Calculated properties

r²SCAN predicts that Y$_{2}$ScRhPd$_{2}$Sn$_{3}$ in Amm2, #38 has a resistivity–mean free path product along the worst axis of 55.6 ×10⁻¹⁶ Ω m².
r²SCAN gives La$_{2}$Pd$_{6}$Ge$_{3}$ in P$\bar{6}$2m, #189 a resistivity–mean free path product along the worst axis of 22.4 ×10⁻¹⁶ Ω m².